Simulation summary

When Ta$_2$NbTe$_6$ (C2/m) is calculated with r2SCAN+rVV10, the 11 component of the elastic stiffness tensor in Voigt notation is 49.2 GPa, the 12 component of the elastic stiffness tensor in Voigt notation is 25.7 GPa, the 13 component of the elastic stiffness tensor in Voigt notation is 22.9 GPa, the 22 component of the elastic stiffness tensor in Voigt notation is 104 GPa, the 23 component of the elastic stiffness tensor in Voigt notation is 21.3 GPa and the 33 component of the elastic stiffness tensor in Voigt notation is 109 GPa.

When Ta$_3$W$_2$Fe (P4/mmm) is calculated with DFT-r2SCAN, the 11 component of the elastic stiffness tensor in Voigt notation is 376 GPa, the 12 component of the elastic stiffness tensor in Voigt notation is 168 GPa, the 13 component of the elastic stiffness tensor in Voigt notation is 162 GPa, the 33 component of the elastic stiffness tensor in Voigt notation is 397 GPa, the 44 component of the elastic stiffness tensor in Voigt notation is 75.6 GPa and the 66 component of the elastic stiffness tensor in Voigt notation is 75.3 GPa.

When La$_3$Cu$_4$Si$_4$ (Immm) is calculated with DFT-r2SCAN, the 44 component of the elastic stiffness tensor in Voigt notation is 58.1 GPa, the 55 component of the elastic stiffness tensor in Voigt notation is 63.4 GPa and the 66 component of the elastic stiffness tensor in Voigt notation is 59.3 GPa.

We ran DFT-r2SCAN on Zr$_6$FeCu (I4/mmm) and found that its 11 component of the elastic stiffness tensor in Voigt notation is 159 GPa, its 12 component of the elastic stiffness tensor in Voigt notation is 88.9 GPa, its 13 component of the elastic stiffness tensor in Voigt notation is 79.3 GPa, its 33 component of the elastic stiffness tensor in Voigt notation is 145 GPa, its 44 component of the elastic stiffness tensor in Voigt notation is 52.8 GPa and its 66 component of the elastic stiffness tensor in Voigt notation is 57.5 GPa.

When Ag$_5$Al$_7$ (Pmm2) is calculated with DFT-r2SCAN, the 11 component of the elastic stiffness tensor in Voigt notation is 150 GPa, the 12 component of the elastic stiffness tensor in Voigt notation is 84.1 GPa, the 13 component of the elastic stiffness tensor in Voigt notation is 71.1 GPa, the 22 component of the elastic stiffness tensor in Voigt notation is 151 GPa, the 23 component of the elastic stiffness tensor in Voigt notation is 71.7 GPa and the 33 component of the elastic stiffness tensor in Voigt notation is 150 GPa.

We ran DFT-r2SCAN on Sc$_6$Se$_2$S$_3$ (C2/m) and found that its 44 component of the elastic stiffness tensor in Voigt notation is 59.4 GPa, its 55 component of the elastic stiffness tensor in Voigt notation is 62.3 GPa, its 66 component of the elastic stiffness tensor in Voigt notation is 42.5 GPa, its 15 component of the elastic stiffness tensor in Voigt notation is -21.5 GPa, its 25 component of the elastic stiffness tensor in Voigt notation is 20.5 GPa and its 35 component of the elastic stiffness tensor in Voigt notation is -2.2 GPa.

When Ta$_3$Nb$_3$Rh$_2$ (Pmm2) is calculated with DFT-r2SCAN, the 44 component of the elastic stiffness tensor in Voigt notation is 78.2 GPa, the 55 component of the elastic stiffness tensor in Voigt notation is 80.8 GPa and the 66 component of the elastic stiffness tensor in Voigt notation is 79.9 GPa.

When FeV$_5$O$_{12}$ (P1) is calculated with r2SCAN+U, the 24 component of the elastic stiffness tensor in Voigt notation is 3.7 GPa, the 25 component of the elastic stiffness tensor in Voigt notation is -5.3 GPa, the 26 component of the elastic stiffness tensor in Voigt notation is 12.9 GPa, the 34 component of the elastic stiffness tensor in Voigt notation is 6.5 GPa, the 35 component of the elastic stiffness tensor in Voigt notation is 10.8 GPa and the 36 component of the elastic stiffness tensor in Voigt notation is -4.9 GPa.

When orthorhombic NaTaO$_3$ (Pnma) is calculated with DFT-r2SCAN, the 44 component of the elastic stiffness tensor in Voigt notation is 92.4 GPa, the 55 component of the elastic stiffness tensor in Voigt notation is 128 GPa and the 66 component of the elastic stiffness tensor in Voigt notation is 93.5 GPa.

When BaBi$_4$O$_6$Br$_2$ (I4/mmm) is calculated with r2SCAN+rVV10, the 11 component of the elastic stiffness tensor in Voigt notation is 118 GPa, the 12 component of the elastic stiffness tensor in Voigt notation is 71.5 GPa, the 13 component of the elastic stiffness tensor in Voigt notation is 24.7 GPa, the 33 component of the elastic stiffness tensor in Voigt notation is 39.8 GPa, the 44 component of the elastic stiffness tensor in Voigt notation is 24.3 GPa and the 66 component of the elastic stiffness tensor in Voigt notation is 61.2 GPa.

When Sr$_2$MgPd$_3$As$_4$ (P$\bar{4}$m2) is calculated with DFT-r2SCAN, the 11 component of the elastic stiffness tensor in Voigt notation is 123 GPa, the 12 component of the elastic stiffness tensor in Voigt notation is 53.6 GPa, the 13 component of the elastic stiffness tensor in Voigt notation is 67.5 GPa, the 33 component of the elastic stiffness tensor in Voigt notation is 125 GPa, the 44 component of the elastic stiffness tensor in Voigt notation is 39.2 GPa and the 66 component of the elastic stiffness tensor in Voigt notation is 23.3 GPa.

When La3Pd4Si2 (C2/m) is calculated with DFT-r2SCAN, the 46 component of the elastic stiffness tensor in Voigt notation is -6.8 GPa.

When BiInS$_2$ (P3m1) is calculated with r2SCAN+rVV10 (remark: elastically unstable), the 11 component of the elastic stiffness tensor in Voigt notation is 96.0 GPa, the 12 component of the elastic stiffness tensor in Voigt notation is 38.3 GPa, the 13 component of the elastic stiffness tensor in Voigt notation is 12.4 GPa, the 33 component of the elastic stiffness tensor in Voigt notation is 102 GPa, the 44 component of the elastic stiffness tensor in Voigt notation is -6.9 GPa and the 14 component of the elastic stiffness tensor in Voigt notation is 0.8 GPa.

We ran r2SCAN+rVV10 on MnTa$_2$NbS$_8$ (Pmm2) and found that its 11 component of the elastic stiffness tensor in Voigt notation is 185 GPa, its 12 component of the elastic stiffness tensor in Voigt notation is 11.1 GPa, its 13 component of the elastic stiffness tensor in Voigt notation is 50.0 GPa, its 22 component of the elastic stiffness tensor in Voigt notation is 48.5 GPa, its 23 component of the elastic stiffness tensor in Voigt notation is 9.3 GPa and its 33 component of the elastic stiffness tensor in Voigt notation is 180 GPa.

When Au$_2$(Se$_2$O$_5$)(SeO$_3$)$_2$ (C2/c) is calculated with DFT-r2SCAN, the 46 component of the elastic stiffness tensor in Voigt notation is -4.4 GPa.

When La$_6$Ge$_3$I$_5$ (C2/m) is calculated with r2SCAN+rVV10, the 46 component of the elastic stiffness tensor in Voigt notation is -3.9 GPa.

When CaC$_8$O$_4$F$_4$·4H$_2$O (P2$_1$/m) is calculated with r2SCAN+rVV10, the 11 component of the elastic stiffness tensor in Voigt notation is 34.5 GPa, the 12 component of the elastic stiffness tensor in Voigt notation is 25.0 GPa, the 13 component of the elastic stiffness tensor in Voigt notation is 18.3 GPa, the 22 component of the elastic stiffness tensor in Voigt notation is 110 GPa, the 23 component of the elastic stiffness tensor in Voigt notation is 34.6 GPa and the 33 component of the elastic stiffness tensor in Voigt notation is 62.0 GPa.

When Sr$_2$Ni(BO$_3$)$_2$ (C2/m) is calculated with r2SCAN+U, the 11 component of the elastic stiffness tensor in Voigt notation is 242 GPa, the 12 component of the elastic stiffness tensor in Voigt notation is 83.8 GPa, the 13 component of the elastic stiffness tensor in Voigt notation is 54.3 GPa, the 22 component of the elastic stiffness tensor in Voigt notation is 297 GPa, the 23 component of the elastic stiffness tensor in Voigt notation is 59.1 GPa and the 33 component of the elastic stiffness tensor in Voigt notation is 148 GPa.

We ran r2SCAN+rVV10 on HfTiS$_4$ (C2/m) and found that its 44 component of the elastic stiffness tensor in Voigt notation is 53.8 GPa, its 55 component of the elastic stiffness tensor in Voigt notation is 34.9 GPa, its 66 component of the elastic stiffness tensor in Voigt notation is 19.9 GPa, its 15 component of the elastic stiffness tensor in Voigt notation is -10.2 GPa, its 25 component of the elastic stiffness tensor in Voigt notation is -6.7 GPa and its 35 component of the elastic stiffness tensor in Voigt notation is -39.5 GPa.

We ran r2SCAN+U on CaFe$_4$(PO$_4$)$_4$ (P1) and found that its 45 component of the elastic stiffness tensor in Voigt notation is -6.3 GPa, its 46 component of the elastic stiffness tensor in Voigt notation is -1.0 GPa and its 56 component of the elastic stiffness tensor in Voigt notation is -3.2 GPa.

We ran DFT-r2SCAN on LuYO2(O2) (Cm) and found that its 46 component of the elastic stiffness tensor in Voigt notation is 9.1 GPa.

When V2O3(SeO3)2 (P21/c) is calculated with DFT-r2SCAN, the 46 component of the elastic stiffness tensor in Voigt notation is 4.6 GPa.

When Sr$_3$Mn$_2$RhO$_9$ (P$\bar{3}$m1) is calculated with r2SCAN+U, the 11 component of the elastic stiffness tensor in Voigt notation is 304 GPa, the 12 component of the elastic stiffness tensor in Voigt notation is 90.9 GPa, the 13 component of the elastic stiffness tensor in Voigt notation is 88.0 GPa, the 33 component of the elastic stiffness tensor in Voigt notation is 299 GPa, the 44 component of the elastic stiffness tensor in Voigt notation is 106 GPa and the 14 component of the elastic stiffness tensor in Voigt notation is 0.1 GPa.

When Ru2Sb3P (Pm) is calculated with DFT-r2SCAN, the 44 component of the elastic stiffness tensor in Voigt notation is 60.1 GPa, the 55 component of the elastic stiffness tensor in Voigt notation is 126 GPa, the 66 component of the elastic stiffness tensor in Voigt notation is 107 GPa, the 15 component of the elastic stiffness tensor in Voigt notation is -2.4 GPa, the 25 component of the elastic stiffness tensor in Voigt notation is -2.3 GPa and the 35 component of the elastic stiffness tensor in Voigt notation is -9.4 GPa.